Calculated properties

r2SCAN+rVV10 gives one Xe atom in organosilicate glass (SiCOH) with one methyl group to each Si (modelled as Si22C22O33H66) (at one cell's lowest site, centred 2.01 Å from the nearest atom of the undisturbed glass, closest contact Xe to H 2.94 Å, at rest) (remark: the glass is a bond-switching model) a highest harmonic eigenfrequency of the guest with the glass immobilised of 60 cm-1, a harmonic vibrational frequency of the guest's 2nd highest mode with the glass atoms frozen of 50 cm-1 and a 3rd highest harmonic frequency from the guest-only partial Hessian of 30 cm-1.

r2SCAN+rVV10 gives one H2 molecule in amorphous SiO2 of low density (at one cell's lowest site, centred 3.11 Å from the nearest atom of the undisturbed glass, closest contact H to O 2.87 Å, at rest) (remark: the glass is a bond-switching model) a highest harmonic eigenfrequency of the guest with the glass immobilised of 4370 cm-1, a harmonic vibrational frequency of the guest's 2nd highest mode with the glass atoms frozen of 250 cm-1, a 3rd highest harmonic frequency from the guest-only partial Hessian of 190 cm-1 and a 4th highest harmonic eigenfrequency of the guest with the glass immobilised of 170 cm-1.

r2SCAN+rVV10 predicts that one NH3 molecule in a-SiCN:H with 21 at.% H (modeled as Si46N32C26H28) (at one cell's bottleneck, in a ring of 8 Si, 3 C and 5 N atoms, centred 1.33 Å from the nearest atom of the undisturbed glass, closest contact H to H 1.70 Å, at the transition state) (remark: the glass is a bond-switching model; bonds of the glass change; for the intact gas, which may also react with the glass; counted from a lower form of the glass; a lower path may be missing) has a 7th highest harmonic eigenfrequency of the guest with the glass immobilised of 690 cm-1, a 8th highest harmonic eigenfrequency of the guest with the glass immobilised of 560 cm-1, a 9th highest harmonic eigenfrequency of the guest with the glass immobilised of 450 cm-1, a 10th highest harmonic eigenfrequency of the guest with the glass immobilised of 300 cm-1 and a 11th highest harmonic eigenfrequency of the guest with the glass immobilised of 260 cm-1.

r2SCAN+rVV10 predicts that one Xe atom in amorphous Si4O5N2 (at one cell's lowest site, centred 2.58 Å from the nearest atom of the undisturbed glass, closest contact Xe to O 2.91 Å, at rest) (remark: a learned potential made the glass) has a highest harmonic eigenfrequency of the guest with the glass immobilised of 120 cm-1, a harmonic vibrational frequency of the guest's 2nd highest mode with the glass atoms frozen of 80 cm-1 and a 3rd highest harmonic frequency from the guest-only partial Hessian of 60 cm-1.

r2SCAN+rVV10 gives one H2O molecule in HfAl2O5 (amorphous) (at one cell's lowest site, centred 1.98 Å from the nearest atom of the undisturbed glass, closest contact H to O 1.50 Å, at rest) (remark: a learned potential made the glass; for the intact gas, which may also react with the glass) a 7th highest harmonic eigenfrequency of the guest with the glass immobilised of 480 cm-1, a 8th highest harmonic eigenfrequency of the guest with the glass immobilised of 370 cm-1 and a 9th highest harmonic eigenfrequency of the guest with the glass immobilised of 180 cm-1.

r2SCAN+rVV10 predicts that one Ne atom in amorphous H12Si108 (a-Si:H, 10 at.% H) (at one cell's lowest site, centred 2.9 Å from the nearest atom of the undisturbed glass, closest contact Ne to Si 2.96 Å, at rest) (remark: a learned potential made the glass) has a highest harmonic eigenfrequency of the guest with the glass immobilised of 180 cm-1, a harmonic vibrational frequency of the guest's 2nd highest mode with the glass atoms frozen of 100 cm-1 and a 3rd highest harmonic frequency from the guest-only partial Hessian of 60 cm-1.

r2SCAN+rVV10 gives one CH4 molecule in amorphous SiO2 (OH/Si = 1/6, modeled as Si36O75H6) (at one cell's bottleneck, in a ring of 7 Si and 7 O atoms, centred 2.1 Å from the nearest atom of the undisturbed glass, closest contact H to O 2.04 Å, at the transition state) (remark: the glass is a bond-switching model; counted from a lower form of the glass; a lower path may be missing) a 13th highest harmonic eigenfrequency of the guest with the glass immobilised of 350 cm-1 and a 14th highest harmonic eigenfrequency of the guest with the glass immobilised of 290 cm-1.

r2SCAN+rVV10 gives one CH4 molecule in amorphous SiBCN with 8 at.% H (Si28B24N54C8H10 model) (at one cell's lowest site, centred 3.06 Å from the nearest atom of the undisturbed glass, closest contact H to B 2.61 Å, at rest) (remark: the glass is a bond-switching model; bonds of the glass change; for the intact gas, which may also react with the glass; counted from a lower form of the glass) a 13th highest harmonic eigenfrequency of the guest with the glass immobilised of 150 cm-1, a 14th highest harmonic eigenfrequency of the guest with the glass immobilised of 140 cm-1 and a 15th highest harmonic eigenfrequency of the guest with the glass immobilised of 110 cm-1.

r2SCAN+rVV10 predicts that one triplet O2 molecule in amorphous SiOCN with 11 at.% H (Si40O40N18C10H14 model) (at one cell's lowest site, centred 2.77 Å from the nearest atom of the undisturbed glass, closest contact O to H 2.52 Å, at rest) (remark: the glass is a bond-switching model; the search can miss sites where the gas takes an electron or reacts) has a highest harmonic eigenfrequency of the guest with the glass immobilised of 1640 cm-1, a harmonic vibrational frequency of the guest's 2nd highest mode with the glass atoms frozen of 80 cm-1, a 3rd highest harmonic frequency from the guest-only partial Hessian of 80 cm-1, a 4th highest harmonic eigenfrequency of the guest with the glass immobilised of 60 cm-1 and a 5th highest harmonic eigenfrequency of the guest with the glass immobilised of 50 cm-1.

r2SCAN+rVV10 gives one CH4 molecule in borophosphosilicate glass with three B and two P to 14 Si (modelled as Si28B6P4O75) (at one cell's lowest site, centred 3.03 Å from the nearest atom of the undisturbed glass, closest contact H to O 2.47 Å, at rest) (remark: the glass is a bond-switching model) a 7th highest harmonic eigenfrequency of the guest with the glass immobilised of 1330 cm-1, a 8th highest harmonic eigenfrequency of the guest with the glass immobilised of 1310 cm-1, a 9th highest harmonic eigenfrequency of the guest with the glass immobilised of 1310 cm-1, a 10th highest harmonic eigenfrequency of the guest with the glass immobilised of 260 cm-1, a 11th highest harmonic eigenfrequency of the guest with the glass immobilised of 210 cm-1 and a 12th highest harmonic eigenfrequency of the guest with the glass immobilised of 190 cm-1.

r2SCAN+rVV10 gives one H2O molecule in amorphous HfSiO4 (at one cell's bottleneck, centred 1.93 Å from the nearest atom of the undisturbed glass, closest contact H to O 1.71 Å, at the transition state) (remark: a learned potential made the glass; for the intact gas, which may also react with the glass; the gas only turns or shifts at the saddle; the barrier is only a lower bound for its path) a 7th highest harmonic eigenfrequency of the guest with the glass immobilised of 520 cm-1 and a 8th highest harmonic eigenfrequency of the guest with the glass immobilised of 330 cm-1.

r2SCAN+rVV10 predicts that one HF molecule in hydrogenated a-C containing 36 atom % H (C96H54 supercell) (at one cell's bottleneck, in a ring of 26 C atoms, centred 1.44 Å from the nearest atom of the undisturbed glass, closest contact H to C 1.64 Å, at the transition state) (remark: the glass is a bond-switching model) has a highest harmonic eigenfrequency of the guest with the glass immobilised of 3130 cm-1, a harmonic vibrational frequency of the guest's 2nd highest mode with the glass atoms frozen of 820 cm-1, a 3rd highest harmonic frequency from the guest-only partial Hessian of 610 cm-1, a 4th highest harmonic eigenfrequency of the guest with the glass immobilised of 400 cm-1 and a 5th highest harmonic eigenfrequency of the guest with the glass immobilised of 240 cm-1.

r2SCAN+rVV10 gives one N2 molecule in methyl-terminated OSG (SiCOH) with Me/Si ≈ 0.67 (Si27C18O45H54 cell) (at one cell's lowest site, centred 2.66 Å from the nearest atom of the undisturbed glass, closest contact N to H 2.67 Å, at rest) (remark: the glass is a bond-switching model) a highest harmonic eigenfrequency of the guest with the glass immobilised of 2490 cm-1, a harmonic vibrational frequency of the guest's 2nd highest mode with the glass atoms frozen of 110 cm-1, a 3rd highest harmonic frequency from the guest-only partial Hessian of 100 cm-1, a 4th highest harmonic eigenfrequency of the guest with the glass immobilised of 90 cm-1, a 5th highest harmonic eigenfrequency of the guest with the glass immobilised of 90 cm-1 and a 6th highest harmonic eigenfrequency of the guest with the glass immobilised of 40 cm-1.

r2SCAN+rVV10 gives one Xe atom in fluorosilicate glass (SiOF) with 7% F (modelled as Si36F8O68) (at one cell's bottleneck, in a ring of 10 Si and 10 O atoms, centred 1.17 Å from the nearest atom of the undisturbed glass, closest contact Xe to F 2.80 Å, at the transition state) (remark: the glass is a bond-switching model) a highest harmonic eigenfrequency of the guest with the glass immobilised of 130 cm-1 and a harmonic vibrational frequency of the guest's 2nd highest mode with the glass atoms frozen of 110 cm-1.

r2SCAN+rVV10 gives one He atom in Al3O3N (amorphous) (at one cell's bottleneck, in a ring of 5 Al, 1 N and 4 O atoms, centred 0.96 Å from the nearest atom of the undisturbed glass, closest contact He to Al 2.10 Å, at the transition state) (remark: a learned potential made the glass; bonds of the glass change) a highest harmonic eigenfrequency of the guest with the glass immobilised of 620 cm-1 and a harmonic vibrational frequency of the guest's 2nd highest mode with the glass atoms frozen of 370 cm-1.

r2SCAN+rVV10 gives one HCl molecule in a-SiC:H (42 at.% H, Si40C44H60) (at one cell's bottleneck, in a ring of 9 Si and 9 C atoms, centred 1.59 Å from the nearest atom of the undisturbed glass, closest contact H to H 1.17 Å, at the transition state) (remark: the glass is a bond-switching model; for the intact gas, which may also react with the glass; a lower path may be missing) a highest harmonic eigenfrequency of the guest with the glass immobilised of 1870 cm-1, a harmonic vibrational frequency of the guest's 2nd highest mode with the glass atoms frozen of 930 cm-1, a 3rd highest harmonic frequency from the guest-only partial Hessian of 700 cm-1, a 4th highest harmonic eigenfrequency of the guest with the glass immobilised of 330 cm-1 and a 5th highest harmonic eigenfrequency of the guest with the glass immobilised of 230 cm-1.

r2SCAN+rVV10 gives one Ne atom in Si3N4 (amorphous) (at one cell's bottleneck, in a ring of 6 Si and 6 N atoms, centred 1.69 Å from the nearest atom of the undisturbed glass, closest contact Ne to N 2.15 Å, at the transition state) (remark: a learned potential made the glass; bonds of the glass change; the top is approximate, as no saddle converged) a highest harmonic eigenfrequency of the guest with the glass immobilised of 450 cm-1 and a harmonic vibrational frequency of the guest's 2nd highest mode with the glass atoms frozen of 360 cm-1.

r2SCAN+rVV10 gives one NH3 molecule in organosilicate glass (SiCOH) with CH2 as a quarter of its bridges (modelled as Si32C16O48H32) (at one cell's bottleneck, in a ring of 9 Si, 3 C and 6 O atoms, centred 2.07 Å from the nearest atom of the undisturbed glass, closest contact H to O 1.94 Å, at the transition state) (remark: the glass is a bond-switching model) a highest harmonic eigenfrequency of the guest with the glass immobilised of 3590 cm-1, a harmonic vibrational frequency of the guest's 2nd highest mode with the glass atoms frozen of 3590 cm-1, a 3rd highest harmonic frequency from the guest-only partial Hessian of 3470 cm-1, a 4th highest harmonic eigenfrequency of the guest with the glass immobilised of 1650 cm-1, a 5th highest harmonic eigenfrequency of the guest with the glass immobilised of 1650 cm-1 and a 6th highest harmonic eigenfrequency of the guest with the glass immobilised of 1110 cm-1.

r2SCAN+rVV10 predicts that one He atom in amorphous Al2SiO5 (at one cell's bottleneck, in a ring of 4 Al, 2 Si and 6 O atoms, centred 1.73 Å from the nearest atom of the undisturbed glass, closest contact He to O 2.11 Å, at the transition state) (remark: a learned potential made the glass) has a highest harmonic eigenfrequency of the guest with the glass immobilised of 700 cm-1 and a harmonic vibrational frequency of the guest's 2nd highest mode with the glass atoms frozen of 350 cm-1.

r2SCAN+rVV10 gives one H2 molecule in amorphous ZrO2 (at one cell's bottleneck, in a ring of 4 Zr and 4 O atoms, centred 0.8 Å from the nearest atom of the undisturbed glass, closest contact H to O 1.92 Å, at the transition state) (remark: a learned potential made the glass; bonds of the glass change; for the intact gas, which may also react with the glass) a highest harmonic eigenfrequency of the guest with the glass immobilised of 3910 cm-1, a harmonic vibrational frequency of the guest's 2nd highest mode with the glass atoms frozen of 1030 cm-1, a 3rd highest harmonic frequency from the guest-only partial Hessian of 950 cm-1, a 4th highest harmonic eigenfrequency of the guest with the glass immobilised of 780 cm-1 and a 5th highest harmonic eigenfrequency of the guest with the glass immobilised of 670 cm-1.

r2SCAN+rVV10 gives one He atom in amorphous AlN (at one cell's lowest site, centred 2.09 Å from the nearest atom of the undisturbed glass, closest contact He to Al 2.13 Å, at rest) (remark: a learned potential made the glass) a highest harmonic eigenfrequency of the guest with the glass immobilised of 540 cm-1, a harmonic vibrational frequency of the guest's 2nd highest mode with the glass atoms frozen of 360 cm-1 and a 3rd highest harmonic frequency from the guest-only partial Hessian of 210 cm-1.

r2SCAN+rVV10 predicts that one Ne atom in TiO2 (amorphous) (at one cell's lowest site, centred 2.33 Å from the nearest atom of the undisturbed glass, closest contact Ne to O 2.44 Å, at rest) (remark: a learned potential made the glass) has a highest harmonic eigenfrequency of the guest with the glass immobilised of 240 cm-1, a harmonic vibrational frequency of the guest's 2nd highest mode with the glass atoms frozen of 150 cm-1 and a 3rd highest harmonic frequency from the guest-only partial Hessian of 120 cm-1.

r2SCAN+rVV10 gives one He atom in amorphous InGaZnO4 (at one cell's lowest site, centred 2.2 Å from the nearest atom of the undisturbed glass, closest contact He to O 2.32 Å, at rest) (remark: a learned potential made the glass) a highest harmonic eigenfrequency of the guest with the glass immobilised of 490 cm-1, a harmonic vibrational frequency of the guest's 2nd highest mode with the glass atoms frozen of 320 cm-1 and a 3rd highest harmonic frequency from the guest-only partial Hessian of 60 cm-1.

r2SCAN+rVV10 predicts that one H2O molecule in Ta3N5 (amorphous) (at one cell's lowest site, centred 2.43 Å from the nearest atom of the undisturbed glass, closest contact H to N 1.54 Å, at rest) (remark: a learned potential made the glass; for the intact gas, which may also react with the glass) has a 7th highest harmonic eigenfrequency of the guest with the glass immobilised of 450 cm-1, a 8th highest harmonic eigenfrequency of the guest with the glass immobilised of 270 cm-1 and a 9th highest harmonic eigenfrequency of the guest with the glass immobilised of 150 cm-1.